Computed values

6-cation-layer α-Al₂O₃(112̄0) slab (corundum, R3̄c) in vacuum, 2 adsorbed HCl per face per 36 Å² surface unit cell, indices based on a 4.8 × 4.8 × 13.0 Å unit cell | one-shot HSE06 on r2SCAN+rVV10 orbitals and geometries (remark: this method missed its lab check; sensitive to the arrangement of H; the k-mesh can miss a band edge) | ionisation energy (from the bulk band edge, mean of both faces) 9.69 eV
free-standing (101)-oriented anatase TiO₂ film (I41/amd, 2 cation layers thick), clean surface | one-shot HSE06 on r2SCAN+rVV10 orbitals and geometries (remark: not checked against measurements; the k-mesh can miss a band edge) | ionisation energy (mean of both faces) 8.71 eV
free-standing (100) slab of monoclinic (P21/c) ZrO₂ with 6 cation layers, double-sided H₂O adsorption, 4 per side per 28 Å² cell | r2SCAN+rVV10 (remark: not checked against measurements; some molecules are loosely bound and turn easily; sensitive to the arrangement of H; the k-mesh can miss a band edge) | ionisation energy (face with the higher vacuum level) 7.66 eV | ionisation energy (face with the lower vacuum level) 7.57 eV | electron affinity (face with the higher vacuum level) 3.47 eV | electron affinity (face with the lower vacuum level) 3.38 eV | calculated band gap (counting any surface states) 4.2 eV
(110) slab in vacuum with 6 cation layers cleaved from bulk α-PbO₂-type SnO₂ (space group Pbcn), pristine surface, indexed using lattice parameters 4.7, 5.7 and 5.2 Å | one-shot HSE06 on r2SCAN+rVV10 orbitals and geometries (remark: this method missed its lab check; the k-mesh can miss a band edge) | ionisation energy (from the bulk band edge, mean of both faces) 8.77 eV
unsupported w-AlN(0001) film (P6_3mc, 10 cation layers), 2×2 slab, F⁻ on the positive side and H⁺ on the negative side, each at a coverage of 3 per 33 Å² | r2SCAN+rVV10 (remark: the same calculation in HSE06 missed its lab check; sensitive to the arrangement of H; the k-mesh can miss a band edge) | ionisation energy (from the bulk band edge, polarization's positive face) 10.21 eV | ionisation energy (from the bulk band edge, polarization's negative face) 3.69 eV
a free-standing (010) film of 6 cation layers cut from polar orthorhombic (Pca21) HfO2, polar axis c, with 1 × (O added as a peroxide) on each face per 26 Å² cell | one-shot HSE06 on r2SCAN+rVV10 orbitals and geometries (remark: this method missed its lab check; the k-mesh can miss a band edge) | ionisation energy (from the bulk band edge, mean of both faces) 8.58 eV
a free-standing (111) film of 5 cation layers cut from monoclinic (P21/c) Hf0.5Zr0.5O2, Hf and Zr in alternate planes, with 1 × (O replaced by 2 Cl) on each face per 49 Å² cell | one-shot HSE06 on r2SCAN+rVV10 orbitals and geometries (remark: this method missed its lab check; the k-mesh can miss a band edge) | ionisation energy (from the bulk band edge, mean of both faces) 9.05 eV
7-cation-layer α-Ga₂O₃(101̄0) slab (corundum, R3̄c) in vacuum, pristine surface, indexed using lattice parameters 5.0, 5.0 and 13.4 Å | r2SCAN+rVV10 (remark: the same calculation in HSE06 missed its lab check; the k-mesh can miss a band edge) | ionisation energy (from the bulk band edge, mean of both faces) 7.95 eV